Ag2HgGeTeS3 (P1) by r²SCAN+rVV10 => average volume per atom 24 Å^3/atom